Computed values

1. orthorhombic PtCoFe (Imm2): PBEsol Poisson's ratio ν_H in the Hill approximation 0.336, aggregate compressional wave velocity V_P 4.974 km/s, shear sound speed (polycrystalline) 2.471 km/s, Debye temperature from elastic constants 356.4 K
2. cubic PdTi6Sb (Pm-3): HSE06 Poisson's ratio ν_H in the Hill approximation 0.285
3. cubic GaIrTiCa (F-43m): r2SCAN Poisson's ratio ν_H in the Hill approximation 0.333, aggregate compressional wave velocity V_P 4.777 km/s, shear sound speed (polycrystalline) 2.388 km/s, Debye temperature from elastic constants 312.8 K
4. cubic CoCaLiH6 (F-43m): PBEsol Poisson's ratio ν_H in the Hill approximation 0.240, aggregate compressional wave velocity V_P 6.121 km/s, shear sound speed (polycrystalline) 3.581 km/s, Debye temperature from elastic constants 582.9 K
5. cubic MnK2I6 (Fm-3m): PET-OMat-S (machine-learned potential) Poisson's ratio ν_H in the Hill approximation 0.335, aggregate compressional wave velocity V_P 1.962 km/s, shear sound speed (polycrystalline) 0.978 km/s, Debye temperature from elastic constants 95.11 K
6. rhombohedral InBiF6 (R-3): PBEsol (remark: doubtful) Poisson's ratio ν_H in the Hill approximation -0.016
7. body-centered cubic Ta: optB88-vdW Poisson's ratio ν_H in the Hill approximation 0.368, aggregate compressional wave velocity V_P 4.068 km/s, shear sound speed (polycrystalline) 1.861 km/s, Debye temperature from elastic constants 237.4 K; vs measured: Poisson's ratio 0.342 (fiber), longitudinal speed of sound 4.1 km/s (bcc), transverse speed of sound 2 km/s (293 K), Debye temperature 230 K (bcc, calorimetric)
8. L12 CuPd3: PBEsol Poisson's ratio ν_H in the Hill approximation 0.351, aggregate compressional wave velocity V_P 4.953 km/s, shear sound speed (polycrystalline) 2.372 km/s, Debye temperature from elastic constants 331.0 K